Calculated properties

PBEsol gives Ru vacancy diffusion along the Σ3(112)[1-10] symmetric tilt grain boundary in CsCl-type RuAl (remark: not checked against measurements) an E_segr vs the same defect in bulk RuAl (<0 = bound) of -0.19 eV.

RPBE gives diffusion of the Al vacancy along the coincidence interface of RuAl(110) with Si-terminated 3C-SiC(111) (13:20 heterointerface supercell, azimuthal angle 16.1°, misfit strain of 0.8% and -1.3% accommodated in SiC) (remark: the same calculation in r2SCAN missed its lab check; an idealized interface; not relaxed in its magnetic state) an E_segr vs the same defect in bulk RuAl (<0 = bound) of -1.36 eV.

RPBE gives diffusion of the Ru vacancy along the coincidence interface of RuAl(110) with Ti(0001) (matched at 10:18 surface cells, rotated by 5.3°, Ti strained by -2.2% and -4.2%) (remark: the same calculation in r2SCAN missed its lab check; an idealized interface) an E_segr vs the same defect in bulk RuAl (<0 = bound) of -0.15 eV.